- Ir<sub>2</sub>Co [C2/m, monoclinic], (1 0 0) facet, slab thickness = 18.6 Å: SOGGA (remark: doubtful: it includes the strain energy of another functional's geometry) surface energy γ 3.54 J/m^2